Calculated properties

Within rev-vdW-DF2, dissociation of adsorbed cyclo[C(O)CCH2CHCHCCHCH] into cyclo[C(O)CCHCHCHCCHCH]* and H* on Rh(100) (remark: this method missed its lab check) is found to have a reaction barrier measured from the adsorbed reactant of 0.79 eV.

Within RPBE//rev-vdW-DF2, the reaction BH3* → BH2* + H* on Ir(111) precovered with 1.9 acac per nm² (1.61 nm² cell, acac: acetylacetonate) (remark: the saddle is mainly another motion than the bond's breaking; further bonds break past the saddle; the top lies below the separated reactants or products) is found to have a reaction barrier measured from the adsorbed reactant of -0.16 eV and an ETS − E(separately adsorbed products) of -0.11 eV.

Within optB88-vdW//rev-vdW-DF2, the reaction Cu(hfac)(cod)* → Cu(cyclo[CCH2CH2CHCHCH2CH2CH])(hfac)* + H* on Al-terminated θ-CuAl2(001) precovered with 1.6 hfac per nm² (1.83 nm² cell, cod: 1,5-cyclooctadiene, hfac: hexafluoroacetylacetonate) (remark: the same calculation in rev-vdW-DF2 missed its lab check on clean surfaces' barriers; the surface itself rearranges; the layer rearranges into a higher form than its reference, and a lower one may exist; an adsorbed state may be short-lived; it may split as it lands; the barrier may be far too high, as the path may not begin at the reactant's lowest pose) is found to have a reaction barrier measured from the adsorbed reactant of 1.60 eV.

the reaction Mo(PhEt)2* → Mo(PhEt)* + PhEt* on Mo(110) precovered with 4.6 H per nm² (1.75 nm² cell, PhEt: ethylbenzene) was studied in RPBE//rev-vdW-DF2 (remark: the path may rise further; only an estimate, as no saddle converged; the reactant is unbound in this method, so this means little), where its reaction barrier measured from the adsorbed reactant equals 1.19 eV.

*N2H4 → *NH2NH + *H on NH*-precovered Ru(10-15), 8.9 NH* nm⁻² (1.35 nm² cell) was studied in RPBE//rev-vdW-DF2, where its reaction barrier measured from the adsorbed reactant equals 1.06 eV, its ETS − E(separately adsorbed products) equals 0.66 eV and its TS energy shift, covered minus clean surface, gas-referenced equals 1.43 eV.

the reaction Ru(tmm)(CO)3* → Ru(CO)3* + tmm* on Al-terminated RuAl(100) precovered with 16.1 H per nm² (1.61 nm² cell, tmm: trimethylenemethane) was studied in optB88-vdW//rev-vdW-DF2 (remark: the same calculation in rev-vdW-DF2 missed its lab check on clean surfaces' barriers; DFT didn't follow the whole path; the top lies below the separated reactants or products), where its reaction barrier measured from the adsorbed reactant equals -0.12 eV and its transition-state energy relative to the gas-phase reactant equals -2.30 eV.

Within optB88-vdW//rev-vdW-DF2, the elementary step Al(CH2CHCH2)(C2H5)2* + * → Al(CH2CHCH2)(C2H5)* + C2H5* on Al-terminated NiAl(100) (remark: the same calculation in rev-vdW-DF2 missed its lab check) is found to have a reaction barrier measured from the adsorbed reactant of 0.55 eV and a transition-state energy relative to the gas-phase reactant of -2.34 eV.